DFT results

Crystal, Symmetry, Case, Functional, Work function Φ [eV]
TaNi, P4/nmm, "(001) face, 11.5 Å thick film", DFT-HSE06, 4.6